Simulation summary

Task: estimate the HSE06 result for a neutral vacant Al site (Vac_Al) (next to 1 As and 3 P) in Ga2AlP2As (#156) (36-atom cell, chemical potentials of the pure elements) (remark: doubtful: it includes the strain energy of another functional's geometry).
Answer: formation energy 5.55 eV

Task: estimate the r2SCAN result for a neutral vacant In site (Vac_In) in Pt5In (#12) (In-rich limit, 36-atom supercell).
Answer: formation energy 2.72 eV

Q: What does N12 give for a neutral vacant Sr site (Vac_Sr) (site 1 of 2) in NaSr2LaS4 (#10) (32-atom cell, chemical potentials of the pure elements) (remark: doubtful: it includes the strain energy of another functional's geometry)?
A: The formation energy is 6.54 eV.

Q: What does PBEsol give for a neutral vacant Ga site (Vac_Ga) (site 3 of 6) in InGa6P5As2 (#160) (42-atom cell, chemical potentials of the pure elements) (remark: doubtful)?
A: The formation energy is 1.70 eV.

Q: What does LDA give for a neutral Co-on-Nb antisite in NbCo4Cu (F-43m) (24-atom cell, from the pure elements) (remark: doubtful: it includes the strain energy of another functional's geometry)?
A: The formation energy is 3.21 eV.

Task: estimate the r2SCAN result for a neutral Ar interstitial (Ar_i) in KMg2Cd2As3 (#166) (32-atom cell, chemical potentials of the pure elements).
Answer: formation energy 2.21 eV

Task: estimate the PET-OMAD-S (machine-learned potential) result for a neutral vacant Ta site (Vac_Ta) (next to 4 C and 2 N) in Ta4WC2N3 (#8) (30-atom cell, chemical potentials of the pure elements).
Answer: formation energy 4.97 eV

Task: estimate the r2SCAN-L result for a neutral La vacancy (site 4 of 5) in MgLa12Al3 (P4/mmm) (32-atom cell, from the pure elements) (remark: doubtful: it includes the strain energy of another functional's geometry).
Answer: formation energy 1.22 eV

Task: estimate the r2SCAN result for a neutral vacant Ba site (Vac_Ba) in BaPt2Ga2 (#129) (30-atom cell, chemical potentials of the pure elements).
Answer: formation energy 3.45 eV

Task: estimate the PET-OMat-S (machine-learned potential) result for a neutral N interstitial (N_i) in RhCu2Al3 (#164) (36-atom cell, chemical potentials of the pure elements).
Answer: formation energy 0.81 eV

Q: What does r2SCAN+SOC give for a neutral Ge interstitial (Ge_i) in La2ScGe2 (#127) (30-atom cell, chemical potentials of the pure elements)?
A: The formation energy is -0.57 eV.

Q: What does PBEsol give for a neutral vacant Ba site (Vac_Ba) (site 1 of 2) in Ba3YNb2O9 (#164) (30-atom cell, chemical potentials of the pure elements)?
A: The formation energy is 3.44 eV.